First-principles data

At the r2SCAN+D3(BJ) level, MoW2C2Si (Cm, No. 8) shows an enthalpy of formation of 0.10 eV/atom.
According to BEEF-vdW, nickel thiogallate (C2/m, No. 12) has an enthalpy of formation of -0.61 eV/atom.
At the PET-MAD-S 1.6 (machine-learned potential) level, Zn2CdSe2S (Cc, No. 9) shows an enthalpy of formation of -0.87 eV/atom.
At the LDA level, Al3ZnSc2 (R-3m, No. 166) (remark: doubtful: it includes the strain energy of another functional's geometry) shows an enthalpy of formation of -0.49 eV/atom.
According to GGA-PBEsol, K4SiGeSb4 (I222) has an enthalpy of formation of -0.29 eV/atom.
At the GGA-PBEsol level, ZnY2Ge3 (P-6m2, No. 187) shows an enthalpy of formation of -0.67 eV/atom.
At the HSE06 level, MgCdSSe (P63mc) shows an enthalpy of formation of -1.13 eV/atom.
According to HSE06, WCu6Sn (P4/mmm) (remark: doubtful: it includes the strain energy of another functional's geometry) has an enthalpy of formation of 0.27 eV/atom.
At the RPA@r2SCAN level, AgNaCl2 (P-4m2, No. 115) (remark: doubtful: it includes the strain energy of another functional's geometry) shows an enthalpy of formation of -1.28 eV/atom.
At the PBEsol+D3(BJ) level, W2Ca3O9 (R-3m, No. 166) shows an enthalpy of formation of -2.72 eV/atom.
According to optB88-vdW, In2Pd (I4/mcm, No. 140) has an enthalpy of formation of -0.37 eV/atom.
At the r2SCAN+SOC level, Al2PdV (P4/mmm, No. 123) shows an enthalpy of formation of -0.51 eV/atom.
According to r²SCAN, SnIn2Cu3Au3Pd3 (P-1, No. 2) has an enthalpy of formation of -0.24 eV/atom.
According to PET-MAD-S 1.6 (machine-learned potential), CaPb3Te4 (Cmmm, No. 65) has an enthalpy of formation of -0.86 eV/atom.
At the BLYP level, NbTaTiC3 (P-3m1, No. 164) shows an enthalpy of formation of -0.83 eV/atom.
At the GGA-PBEsol level, ordered Sc0.5In0.25Al0.25N (Pm, No. 6) shows an enthalpy of formation of -1.24 eV/atom.
According to PET-MAD-S 1.6 (machine-learned potential), CuAu2SbSe4 (I-42m, No. 121) has an enthalpy of formation of -0.02 eV/atom.
According to r²SCAN, Al2InN3 (P3m1, No. 156) has an enthalpy of formation of -1.01 eV/atom.
According to HSE06, TlIn4Br5 (Immm) has an enthalpy of formation of -0.78 eV/atom.
According to r2SCAN+rVV10, ordered Ti0.5Zr0.5S0.5Se1.5 (P3m1, No. 156) has an enthalpy of formation of -1.50 eV/atom.
At the HSE06 level, Ca3In2Sn (Cmmm) shows an enthalpy of formation of -0.54 eV/atom.
According to N12, Ni2HfSi2 (I4/mmm, No. 139) has an enthalpy of formation of -0.99 eV/atom.
According to r2SCAN+rVV10, silver metaborate (C2/m, No. 12) has an enthalpy of formation of -1.64 eV/atom.
According to AM05, Cu5Mo (Cmmm, No. 65) (remark: doubtful: it includes the strain energy of another functional's geometry) has an enthalpy of formation of 0.25 eV/atom.